Computed values

[r2SCAN+SOC] TaW2Mo intermetallic in Imm2: density of states within about 0.2 eV of the Fermi energy = 0.356 states/eV per atom, Fermi velocity averaged over the Fermi surface = 7.567 10⁵ m/s
[optB88-vdW] Sr2OPo in P4/nmm, neutral O vacancy, 32-atom cell, from the pure elements (remark: doubtful: it includes the strain energy of another functional's geometry): defect formation energy = 6.85 eV
[HSE12s] stannite-type Cu2ZnGeTe4: calculated energy separation between the highest filled and lowest empty states = 0.449 eV
[M08-HX] CdZn5S5Te in P3m1, neutral vacancy on the S sublattice (VS) (site 5 of 5), 36-atom cell: calculated largest spacing between adjacent energy levels near the Fermi level = 3.479 eV, calculated energy separation between the highest filled and lowest empty states = 3.479 eV
[rev-vdW-DF2] Al5In3Se8 (aluminum indium selenide) in Cm: hole eff. mass (directional harmonic avg.) = 0.306 m₀, mixing energy relative to InSe and AlSe in the P63/mmc structure = -5.519 meV atom⁻¹
[HSE06] Cs3PtO4 (cesium platinum oxide) in I4/mmm, N dopant on an O site (NO), 1 in 16 (remark: doubtful: the cells may differ in a second way, such as a distortion that only some of them made, so their differences needn't come from the stated change): density of states within about 0.4 eV of the Fermi energy = 0.434 states/eV per atom
[r2SCAN+rVV10] FePtCu2 intermetallic in I-4m2, (100) surface, 7.4 Å film (remark: doubtful: it includes the strain energy of another functional's geometry): surface energy γ = 2.30 J/m^2
[optB88-vdW] Mg4SnSiO8 in C2/m, neutral Sn antisite on the Mg site (SnMg) (4-fold site), 28-atom cell, from the pure elements (remark: doubtful: it includes the strain energy of another functional's geometry): defect formation energy = 5.12 eV
[MS-B86bl] CuO in P42/mmc: density of states within about 0.4 eV of the Fermi energy = 0.559 states/eV per atom
[mBJ] In3AlP2As2 in Cmm2: effective mass of electrons = 0.12 m₀
[PBEsol] Be2Zn3Se5 in R3m, (11-20) surface, 5.8 Å film: ionisation energy = 5.83 eV
[r²SCAN] TaPtCu4 intermetallic in F-43m, Pd dopant on a Cu site (PdCu), 1 in 16: density of states within about 0.4 eV of the Fermi energy = 0.440 states/eV per atom
[PBEsol] Ir3Zn intermetallic in I4/mmm, Ag dopant on a Zn site (AgZn), 1 in 8: substitution energy = 1.64 eV
[vdW-DF-cx] Si4C3Ge in Amm2, neutral vacancy on the Ge sublattice (VGe), 32-atom cell: density of states within about 0.4 eV of the Fermi energy = 0.115 states/eV per atom
[vdW-DF2] YAg9Bi2 intermetallic in P-1, neutral vacancy on the Bi sublattice (VBi), 36-atom cell, from the pure elements (remark: doubtful: it includes the strain energy of another functional's geometry): defect formation energy = -0.34 eV
[r²SCAN] ScZnSn intermetallic in Pnma, (010) surface, 4.3 Å film: mean nearest-neighbor separation = 2.814 Å, slab thickness d between the centres of the outermost atoms = 2.803 Å, minimum interatomic distance = 2.772 Å
[TM] ZrRuSb (zirconium ruthenium antimonide) in F-43m, (110) surface, 11.1 Å film: density of states within about 0.2 eV of the Fermi energy = 0.974 states/eV per atom
[PET-OMAD-S (machine-learned potential)] TaSnSSe3 in P3m1, I dopant on a S site (IS), 1 in 4 (remark: doubtful: it includes the strain energy of another functional's geometry): substitution energy = -0.02 eV
[HSE06] CuHgSI(010) surface in Pna21, 8.3 Å film: calculated lowest direct bandgap = 2.153 eV
[PBEsol] Li2PbGeS3Se(010) surface in Cm, 18.4 Å film: E_vac − E_CBM = 3.17 eV
[PBEsol] Ti2NbIn intermetallic in Cmcm, (001) surface, 9.4 Å film: density of states within about 0.2 eV of the Fermi energy = 1.322 states/eV per atom
[LDA] LaC8 in P6/mmm: density of states within about 0.2 eV of the Fermi energy = 0.197 states/eV per atom
[PBEsol] La5FeAg2 intermetallic in Pbam, (010) surface, 6.1 Å film (remark: doubtful): density of states within about 0.2 eV of the Fermi energy = 1.098 states/eV per atom
[PBEsol] Ga7Al3 intermetallic in C2/m, (100) surface, 14.8 Å film: E_vac − E_F = 4.20 eV